## NaCrN2 [I-42d], +1.6% biaxial strain in the (001) plane, other dimensions held
DFT (PBE) results
density of states within about 0.2 eV of the Fermi level: 0.384 states/eV per atom
spin polarisation near the Fermi level: 52.52 %
largest spin moment on one atom: 1.059 μB
energy relative to the unstrained cell: 3.009 meV/atom
mean in-plane stress, positive in tension: 2.344 GPa

## LiLaIn6 [P4/mmm]
r2SCAN meta-GGA results
density of states within about 0.2 eV of the Fermi level: 0.475 states/eV per atom